| compound | system | functional | remark | atomic charge of the reacting Si atom at the transition state from Bader analysis [e] | atomic charge of the reacting O atom at the transition state from Bader analysis [e] | atomic charge of the reacting I atom at the transition state from Bader analysis [e] | atomic charge of the reacting H atom at the transition state from Bader analysis [e] |
|---|---|---|---|---|---|---|---|
| amorphous SiO2 with an OH coverage of 4.1 nm⁻² | etch step (*O)3Si(OH) + HI(g) → (*O)3SiI + H2O(g) (HI replacing OH), at a site where one Si atom starts bonded to O at 1.59, O at 1.61, O at 1.64, O at 1.65 Å, 1.45 nm² cell | r2SCAN+rVV10 | one patch of a glass that a learned potential made; one site of one small amorphous model; the surface is metastable, as it has a lower form | 3.06 | -1.22 | -0.54 | 0.60 |